Calculated properties

PBE0-D3(BJ)//ωB97X-D3(BJ) predicts that the gas-phase dissociative electron attachment e⁻ + Ti(NMe2)(OH)3 → Ti(OH)3⁻ + NMe2 (remark: not checked against measurements) has a thermochemical threshold E_th(0 K) of 2.86 eV. r²SCAN-D4//ωB97X-D3(BJ) gives the gas-phase ion-pair formation e⁻ + SiH2(OMe)2 → SiH(OMe)2⁺ + H⁻ + e⁻ (remark: not checked against measurements) a thermochemical threshold E_th(0 K) of 9.63 eV. r²SCAN-D4//ωB97X-D3(BJ) gives F atom elimination from MoF6 upon gas-phase electron capture to leave the MoF5⁻ anion (remark: not checked against measurements) a thermochemical threshold E_th(0 K) of 1.28 eV. r²SCAN-D4//ωB97X-D3(BJ) predicts that the gas-phase dissociative electron attachment e⁻ + MoCl3(OMe) → MoCl3⁻ + OCH3 (remark: not checked against measurements) has a thermochemical threshold E_th(0 K) of 1.01 eV. CCSD(T)//ωB97X-D3(BJ) gives the gas-phase dissociative electron attachment e⁻ + BH(OMe) → B(OMe) + H⁻ (remark: not checked against measurements) a thermochemical threshold E_th(0 K) of 1.56 eV. CCSD(T)//ωB97X-D3(BJ) predicts that the gas-phase DEA reaction AlCl2 + e⁻ → AlCl + Cl⁻ (remark: not checked against measurements) has a thermochemical threshold E_th(0 K) of -0.57 eV. B2GP-PLYP-D3(BJ)//ωB97X-D3(BJ) predicts that the gas-phase ion-pair formation e⁻ + CoMe(CO)3 → CoMe(CO)2⁻ + CO⁺ + e⁻ (remark: not checked against measurements; the double hybrid and the other functionals disagree; a ground state's spin is unsure) has a thermochemical threshold E_th(0 K) of 15.30 eV. B2GP-PLYP-D3(BJ)//ωB97X-D3(BJ) predicts that the gas-phase dissociative electron attachment e⁻ + HfEtCl → HfCl + C2H5⁻ (remark: not checked against measurements; the spin-orbit correction may lower a closed shell slightly too much; spin-contaminated) has a thermochemical threshold E_th(0 K) of 3.29 eV.